crystal; symmetry; functional; result
D03 TaW3; -; r2SCAN meta-GGA; "Ta-projected ⟨ω_ph⟩ 166 cm^-1; W-projected ⟨ω_ph⟩ 161 cm^-1"
NiPtHfO6; #102; r2SCAN+U; "Ni-projected ⟨ω_ph⟩ 230 cm^-1; Pt-projected ⟨ω_ph⟩ 203 cm^-1; Hf-projected ⟨ω_ph⟩ 126 cm^-1; O-projected ⟨ω_ph⟩ 446 cm^-1"
cubic rubidium selenide; -; r2SCAN+rVV10; "Rb-projected ⟨ω_ph⟩ 71 cm^-1; Se-projected ⟨ω_ph⟩ 92 cm^-1"
AuSbSe; #8; r2SCAN+rVV10; "Au-projected ⟨ω_ph⟩ 91 cm^-1; Sb-projected ⟨ω_ph⟩ 115 cm^-1; Se-projected ⟨ω_ph⟩ 134 cm^-1"
SrMnPF; P4/nmm; r2SCAN meta-GGA; "Sr-projected ⟨ω_ph⟩ 131 cm^-1; Mn-projected ⟨ω_ph⟩ 184 cm^-1; P-projected ⟨ω_ph⟩ 249 cm^-1; F-projected ⟨ω_ph⟩ 260 cm^-1"
K2BaTa2O7; #139; r2SCAN meta-GGA; "K-projected ⟨ω_ph⟩ 136 cm^-1; Ba-projected ⟨ω_ph⟩ 125 cm^-1; Ta-projected ⟨ω_ph⟩ 177 cm^-1; O-projected ⟨ω_ph⟩ 408 cm^-1"
Ag6SbF12; #148; r2SCAN meta-GGA; "Ag-projected ⟨ω_ph⟩ 89 cm^-1; Sb-projected ⟨ω_ph⟩ 234 cm^-1; F-projected ⟨ω_ph⟩ 248 cm^-1"
ZnNiGaO4; #15; r2SCAN+U; "Zn-projected ⟨ω_ph⟩ 191 cm^-1; Ni-projected ⟨ω_ph⟩ 310 cm^-1; Ga-projected ⟨ω_ph⟩ 237 cm^-1; O-projected ⟨ω_ph⟩ 477 cm^-1"
C15 ZrW2; -; r2SCAN meta-GGA; "Zr-projected ⟨ω_ph⟩ 175 cm^-1; W-projected ⟨ω_ph⟩ 152 cm^-1"
geikielite (magnesium metatitanate); #148; r2SCAN meta-GGA; "Mg-projected ⟨ω_ph⟩ 317 cm^-1; Ti-projected ⟨ω_ph⟩ 333 cm^-1; O-projected ⟨ω_ph⟩ 456 cm^-1"
Ca2AlMoO6; #14; r2SCAN+U; "Ca-projected ⟨ω_ph⟩ 208 cm^-1; Al-projected ⟨ω_ph⟩ 399 cm^-1; Mo-projected ⟨ω_ph⟩ 272 cm^-1; O-projected ⟨ω_ph⟩ 437 cm^-1"
Ta2MoO6; #162; r2SCAN+U; "average phonon frequency 365 cm^-1; Debye temperature Θ_D based on the mean phonon frequency ⟨ω⟩ 701 K; widest gap in the phonon density of states 0 cm^-1; zero-point energy correction 67.9 meV atom⁻¹; specific heat c_v at 298 K 0.307 kJ/(kg K)"
YScSi2O7; #5; r2SCAN meta-GGA; "Y-projected ⟨ω_ph⟩ 188 cm^-1; Sc-projected ⟨ω_ph⟩ 289 cm^-1; Si-projected ⟨ω_ph⟩ 588 cm^-1; O-projected ⟨ω_ph⟩ 495 cm^-1"
Cs4Pa3O10; #139; r2SCAN meta-GGA; "Cs-projected ⟨ω_ph⟩ 81 cm^-1; Pa-projected ⟨ω_ph⟩ 146 cm^-1; O-projected ⟨ω_ph⟩ 295 cm^-1"
FeMo3S4; #2; r2SCAN meta-GGA; "Fe-projected ⟨ω_ph⟩ 143 cm^-1; Mo-projected ⟨ω_ph⟩ 236 cm^-1; S-projected ⟨ω_ph⟩ 285 cm^-1"
K3Fe2O4; Fdd2; r2SCAN+U; "K-projected ⟨ω_ph⟩ 143 cm^-1; Fe-projected ⟨ω_ph⟩ 231 cm^-1; O-projected ⟨ω_ph⟩ 356 cm^-1"
ordered Hf0.5Zr0.5S2; #12; r2SCAN+rVV10; "Hf-projected ⟨ω_ph⟩ 109 cm^-1; Zr-projected ⟨ω_ph⟩ 155 cm^-1; S-projected ⟨ω_ph⟩ 257 cm^-1"
Heusler SmAg2In; -; r2SCAN meta-GGA; "Sm-projected ⟨ω_ph⟩ 105 cm^-1; Ag-projected ⟨ω_ph⟩ 82 cm^-1; In-projected ⟨ω_ph⟩ 97 cm^-1"
ilmenite-type MnVO3; #2; r2SCAN+U; "Mn-projected ⟨ω_ph⟩ 194 cm^-1; V-projected ⟨ω_ph⟩ 312 cm^-1; O-projected ⟨ω_ph⟩ 430 cm^-1"
Ca2Hf3O8; C2/m; r2SCAN meta-GGA; "Ca-projected ⟨ω_ph⟩ 216 cm^-1; Hf-projected ⟨ω_ph⟩ 161 cm^-1; O-projected ⟨ω_ph⟩ 439 cm^-1"
Th3P4-type Th3Sb4; -; r2SCAN+rVV10; "Th-projected ⟨ω_ph⟩ 89 cm^-1; Sb-projected ⟨ω_ph⟩ 118 cm^-1"
Sr5B4TeO14; #128; r2SCAN meta-GGA; "Sr-projected ⟨ω_ph⟩ 129 cm^-1; B-projected ⟨ω_ph⟩ 892 cm^-1; Te-projected ⟨ω_ph⟩ 249 cm^-1; O-projected ⟨ω_ph⟩ 468 cm^-1"
SrFeIrO5; #2; r2SCAN+U; "Sr-projected ⟨ω_ph⟩ 135 cm^-1; Fe-projected ⟨ω_ph⟩ 273 cm^-1; Ir-projected ⟨ω_ph⟩ 193 cm^-1; O-projected ⟨ω_ph⟩ 434 cm^-1"
CuC2NH2Br; #2; r2SCAN+rVV10; "Cu-projected ⟨ω_ph⟩ 113 cm^-1; C-projected ⟨ω_ph⟩ 850 cm^-1; N-projected ⟨ω_ph⟩ 714 cm^-1; H-projected ⟨ω_ph⟩ 1669 cm^-1; Br-projected ⟨ω_ph⟩ 106 cm^-1"